Simulation summary

α-tin monosulfide (space group Pnma, no. 62), (010) surface plane, t$_{film}$ = 4.0 Å by optB86b-vdW (remark: doubtful: it includes the strain energy of another functional's geometry) -> specific surface energy 0.44 J m-2